DFT (PBEsol) predicts that Ce-doped polar orthorhombic (Pca2_1) ZrO$_{2}$ with Ce on 12.5% of cation sites, the dopants filling adjacent cation planes normal to the polar phase's c axis in turn (stress-free conditions, Zr$_{28}$Ce$_{4}$O$_{64}$ computational cell, concerted polarization reversal of the whole cell via the tetragonal state) (remark: the same calculation in r2SCAN+rVV10 missed its lab check; real films switch at far lower fields) has a theoretical intrinsic coercivity from the steepest slope of the polarization-reversal path, forward of 5.0 MV/cm and a theoretical intrinsic coercivity from the steepest slope of the polarization-reversal path, backward of 5.0 MV/cm.
DFT (PBEsol) gives wurtzite-type AlN with calcium substituted on 8.33% and silicon on 8.33% of the cation sites (biaxially strained (+1%) (0001) film, single Al$_{40}$Ca$_{4}$Si$_{4}$N$_{48}$ SQS, coherent polarization reversal through the layered hexagonal phase) (remark: the same calculation in r2SCAN+rVV10 missed its lab check; real films switch at far lower fields) a theoretical intrinsic coercivity from the steepest slope of the polarization-reversal path, forward of 33.3 MV/cm and a theoretical intrinsic coercivity from the steepest slope of the polarization-reversal path, backward of 33.6 MV/cm.
DFT (PBEsol) gives Sc-doped wurtzite GaN with Sc on 41.7% of cation sites (biaxially strained (-3%) (0001) film, single Ga$_{28}$Sc$_{20}$N$_{48}$ SQS, coherent polarization reversal through the layered hexagonal phase) (remark: the same calculation in r2SCAN+rVV10 missed its lab check; real films switch at far lower fields) a theoretical intrinsic coercivity from the steepest slope of the polarization-reversal path, forward of 33.8 MV/cm and a theoretical intrinsic coercivity from the steepest slope of the polarization-reversal path, backward of 32.8 MV/cm.
r2SCAN+rVV10 gives polar o-HfO$_{2}$ (Pca21) with 12.5% Al on the cation sublattice in adjacent-site clusters and 3.12% compensating vacancies on the O sublattice (stress-free conditions, Hf$_{28}$Al$_{4}$O$_{62}$ computational cell, concerted polarization reversal of the whole cell via the tetragonal state) (remark: this method missed its lab check; the tetragonal structure is distorted; real films switch at far lower fields) a theoretical intrinsic coercivity from the steepest slope of the polarization-reversal path, forward of 30.9 MV/cm and a theoretical intrinsic coercivity from the steepest slope of the polarization-reversal path, backward of 23.6 MV/cm.
DFT (PBEsol) gives polar orthorhombic (Pca21) ZrO2 with Ga on 3.12% of the cation sites and Nb on 3.12% of the cation sites (stress-free, one quasi-random Zr30GaNbO64 cell, uniform polarization reversal through the tetragonal structure) (remark: the same calculation in r2SCAN+rVV10 missed its lab check; real films switch at far lower fields) a theoretical intrinsic coercivity from the steepest slope of the polarization-reversal path, forward of 7.5 MV/cm and a theoretical intrinsic coercivity from the steepest slope of the polarization-reversal path, backward of 8.0 MV/cm.
DFT (r2SCAN) gives ZrO$_{2}$ (polar orthorhombic Pca2₁) doped with Ca on 3.12% of the cation sublattice and charge-balanced by vacancies on 1.56% of O sites ((111)-oriented film at -2% epitaxial strain, biaxial, one Zr$_{31}$CaO$_{63}$ special quasirandom structure, uniform switching through the t-phase) (remark: the same calculation in r2SCAN+rVV10 missed its lab check; real films switch at far lower fields) a theoretical intrinsic coercivity from the steepest slope of the polarization-reversal path, forward of 6.7 MV/cm and a theoretical intrinsic coercivity from the steepest slope of the polarization-reversal path, backward of 6.2 MV/cm.
DFT (PBEsol) gives polar orthorhombic (Pca21) HfO2 ((011) film at -2% biaxial strain, uniform polarization reversal through the tetragonal structure) (remark: the same calculation in r2SCAN+rVV10 missed its lab check; real films switch at far lower fields) a theoretical intrinsic coercivity from the steepest slope of the polarization-reversal path, forward of 18.0 MV/cm and a theoretical intrinsic coercivity from the steepest slope of the polarization-reversal path, backward of 17.5 MV/cm.
r2SCAN+rVV10 gives ZrO$_{2}$ (polar orthorhombic Pca2₁) doped with Fe on 6.25% of the cation sublattice and charge-balanced by vacancies on 1.56% of O sites (fully relaxed, one Zr$_{30}$Fe$_{2}$O$_{63}$ SQS, uniform switching through the tetragonal P4_2/nmc structure) (remark: this method missed its lab check; real films switch at far lower fields) a theoretical intrinsic coercivity from the steepest slope of the polarization-reversal path, forward of 6.7 MV/cm and a theoretical intrinsic coercivity from the steepest slope of the polarization-reversal path, backward of 4.6 MV/cm.
DFT (LDA) gives polar orthorhombic (Pca21) ZrO2 with Ti on 12.5% of the cation sites (stress-free, one quasi-random Zr28Ti4O64 cell, uniform polarization reversal through the tetragonal structure) (remark: the same calculation in r2SCAN+rVV10 missed its lab check; real films switch at far lower fields) a theoretical intrinsic coercivity from the steepest slope of the polarization-reversal path, forward of 9.0 MV/cm and a theoretical intrinsic coercivity from the steepest slope of the polarization-reversal path, backward of 11.7 MV/cm.
DFT (r2SCAN) gives ZrO$_{2}$ (polar orthorhombic Pca2₁) doped with Y on 6.25% of the cation sublattice and charge-balanced by vacancies on 1.56% of O sites ((111)-oriented film at +1% epitaxial strain, biaxial, one Zr$_{30}$Y$_{2}$O$_{63}$ special quasirandom structure, uniform switching through the t-phase) (remark: the same calculation in r2SCAN+rVV10 missed its lab check; real films switch at far lower fields) a theoretical intrinsic coercivity from the steepest slope of the polarization-reversal path, forward of 6.6 MV/cm and a theoretical intrinsic coercivity from the steepest slope of the polarization-reversal path, backward of 5.1 MV/cm.
r2SCAN+rVV10 gives orthorhombic HfO$_{2}$ (Pca21, No. 29) with 6.25% of its cations replaced by La, one (001) cation plane being filled before the adjacent one is started, and 1.56% of its O sites left vacant to balance the charge (stress-free conditions, Hf$_{30}$La$_{2}$O$_{63}$ computational cell, concerted polarization reversal of the whole cell via the tetragonal state) (remark: this method missed its lab check; the tetragonal structure is distorted; real films switch at far lower fields) a theoretical intrinsic coercivity from the steepest slope of the polarization-reversal path, forward of 20.8 MV/cm and a theoretical intrinsic coercivity from the steepest slope of the polarization-reversal path, backward of 9.1 MV/cm.
DFT (LDA) gives Pca2₁ ZrO$_{2}$ with 9.38% Ge on the cation sites (mechanically free, single SQS configuration Zr$_{29}$Ge$_{3}$O$_{64}$, uniform polarization flip, spacer layers turn polar and polar layers turn into spacers) (remark: the same calculation in r2SCAN+rVV10 missed its lab check; the polar phase is strongly distorted; real films switch at far lower fields) a theoretical intrinsic coercivity from the steepest slope of the polarization-reversal path, forward of 6.8 MV/cm and a theoretical intrinsic coercivity from the steepest slope of the polarization-reversal path, backward of 6.9 MV/cm.
r2SCAN+rVV10 predicts that polar orthorhombic (Pca21) ZrO2 with Ca on 3.12% of the cation sites, compensating vacancies on 1.56% of the O sites and uncompensated vacancies on 1.56% of the O sites (stress-free, one quasi-random Zr31CaO62 cell, uniform polarization reversal with oxygen crossing the cation planes, through Pbcm) (remark: this method missed its lab check; real films switch at far lower fields) has a theoretical intrinsic coercivity from the steepest slope of the polarization-reversal path, forward of 13.6 MV/cm and a theoretical intrinsic coercivity from the steepest slope of the polarization-reversal path, backward of 13.4 MV/cm.
DFT (LDA) predicts that HfO$_{2}$ (polar orthorhombic Pca2₁) doped with Sr on 3.12% of the cation sublattice and charge-balanced by vacancies on 1.56% of O sites (+1% biaxially strained (111) film, disorder represented by a single Hf$_{31}$SrO$_{63}$ SQS, concerted polarization flip via Pbcm as the oxygens pass between cations from one side of their plane to the other) (remark: the same calculation in r2SCAN+rVV10 missed its lab check; real films switch at far lower fields) has a theoretical intrinsic coercivity from the steepest slope of the polarization-reversal path, forward of 21.5 MV/cm and a theoretical intrinsic coercivity from the steepest slope of the polarization-reversal path, backward of 19.0 MV/cm.
DFT (LDA) predicts that orthorhombic Pca2₁ ZrO$_{2}$ (-1% biaxially strained (111) film, homogeneous polarization reversal by polar/spacer layer interchange) (remark: the same calculation in r2SCAN+rVV10 missed its lab check; real films switch at far lower fields) has a theoretical intrinsic coercivity from the steepest slope of the polarization-reversal path, forward of 10.6 MV/cm and a theoretical intrinsic coercivity from the steepest slope of the polarization-reversal path, backward of 10.6 MV/cm.
DFT (PBEsol) gives Pca2₁ ZrO$_{2}$ with 6.25% Ce on the cation sites ((111)-oriented film at -2% epitaxial strain, biaxial, one Zr$_{30}$Ce$_{2}$O$_{64}$ special quasirandom structure, uniform switching through the t-phase) (remark: the same calculation in r2SCAN+rVV10 missed its lab check; real films switch at far lower fields) a theoretical intrinsic coercivity from the steepest slope of the polarization-reversal path, forward of 7.7 MV/cm and a theoretical intrinsic coercivity from the steepest slope of the polarization-reversal path, backward of 6.7 MV/cm.